Calculated properties

| Compound | Case | Theory | Remark | Minimum segregation energy over all sites, relative to a substitutional site in bulk WSi2 (negative if bound) [eV] |
|---|---|---|---|---|
| Al substituting for W at the (211) twin boundary in C11b WSi2 | one solute atom per 0.85 nm² | GGA-PBEsol | not checked against measurements | -1.28 |